Simulation summary

The (010) surface of Ag2MnCr2S6 (C2/m) (5.1 Å film) was studied in LDA, where its work function equals 5.2 eV.

Within r2SCAN, a neutral Te vacancy (site 6 of 6) in Mg2Zn5STe6 (R3m) (42-atom cell, from the pure elements) (remark: doubtful: the cells may differ in a second way, such as a distortion that only some of them made, so their differences needn't come from the stated change) is found to have a defect formation energy of 3.4 eV.

A neutral missing Si atom (VSi) (site 2 of 2) in LuSi2NbO8 (I-4, #82) (48-atom simulation cell, with respect to the elemental phases) was studied in PBEsol, where its defect formation energy equals 13.7 eV.

Within HSE06, a neutral missing Se atom (VSe) (site 3 of 3) in Pb8S5Se3 (Pm, #6) (supercell of 32 atoms) is found to have a calculated widest gap near the Fermi level of 0.478 eV, a calculated gap between filled and empty levels of 0.478 eV, a net spin moment of the cell of 0.000 μB and a largest spin moment on one atom of 0.000 μB.

A neutral missing Ag atom (VAg) (next to 9 Ag and 3 Au) in Au3Ag7Al (P3, #143) (supercell of 33 atoms) was studied in AM05, where its density of states within about 0.4 eV of the Fermi level equals 0.281 states/eV per atom.

TiMnSb (P4/nmm, #129) was studied in OFR2, where its density of states within about 0.2 eV of the Fermi level equals 0.532 states/eV per atom.

Within PBEsol, Co2NiPt3Cu8 (C2) is found to have a density of 12.47 g/cm³, a mean distance to the nearest neighbour of 2.501 Å, a lattice constant a of 4.450 Å, a lattice constant b of 17.96 Å, a lattice constant c of 4.449 Å and a β of the conventional cell of 108.0 °.

Within LDA, a (010)-oriented surface of TiSi2-type RuAl2 (12.0 Å thick film) is found to have a work function of 5.0 eV.

FrK2H3 (P-3m1, #164) was studied in PBEsol, where its static permittivity equals 10.

Sc-site Nb (NbSc) in LaSc2Ga2 (I4/mmm, #139) (site fraction 1/10) was studied in PET-OMat-S (machine-learned potential), where its substitution energy equals 0.7 eV.

Within PBEsol, a neutral missing N atom (VN) (site 2 of 5) in Nb5WCN5 (Cm, #8) (36-atom simulation cell, with respect to the elemental phases) is found to have a defect formation energy of 3.1 eV.

A neutral missing Cu atom (VCu) (next to 12 Cu) in Cu7Al (Fm-3m, #225) (32-atom host supercell, Al-rich regime) was studied in HSE06 (remark: doubtful: it includes the strain energy of another functional's geometry), where its defect formation energy equals 0.8 eV.

Ga-site Al (AlGa) (site 3 of 3) in LaGa3 (C2/m, #12) (site fraction 1/24) was studied in HSE12s, where its density of states within about 0.4 eV of the Fermi level equals 0.210 states/eV per atom.

A nanosheet of In3Ga3S2Te4 (Cm, #8) (1 monolayer) was studied in LDA, where its ionization potential equals 5.3 eV.

The (100) surface of Li3BrI2 (Imm2) (10.9 Å film) was studied in r2SCAN+rVV10, where its electron affinity equals 1.7 eV.

O-site S (SO) in cubic antiperovskite Ca3GeO (site fraction 1/8) was studied in MACE-MPA-0 (machine-learned potential), where its substitution energy equals 3.9 eV.

kagome-staircase Ni3V2O8 was studied in HSE06, where its energy of formation equals -2.0 eV per atom.

A (100)-oriented surface of MoNi2Si2 (P4/mbm, #127) (10.1 Å thick film) was studied in HISS (remark: doubtful: it includes the strain energy of another functional's geometry), where its surface energy equals 2.8 J/m².

Y3Ir2AgIn3 (P-62m, #189) was studied in r2SCAN, where its volume equals 22 Å³ per atom.

A (0001)-oriented surface of Pt3In (P63/mmc, #194) (11.5 Å thick film) was studied in r2SCAN, where its mean distance to the nearest neighbour equals 2.799 Å, its distance between the film's outermost nuclei equals 9.501 Å and its shortest distance between two atoms equals 2.779 Å.

Hg-site In (InHg) in MnHgTe2 (R-3m, #166) (site fraction 1/7) was studied in LDA, where its density of states within about 0.4 eV of the Fermi level equals 0.436 states/eV per atom, its spin polarisation near the Fermi level equals 20.99 %, its net spin moment of the cell equals 23.51 μB and its largest spin moment on one atom equals 3.742 μB.

Within r2SCAN, Sn2Te5 (C2/m) is found to have a shortest distance between two atoms of 2.837 Å.

XA-type Fe2CoSi was studied in PBEsol+DMFT, where its largest lasting moment of a d shell in the paramagnet equals 2.435 μB and its largest instantaneous moment of a d shell equals 2.671 μB.

Within r2SCAN+SOC, a (110)-oriented surface of Al2SiTe (I-42d, #122) (6.3 Å thick film) is found to have an electron affinity of 5.0 eV.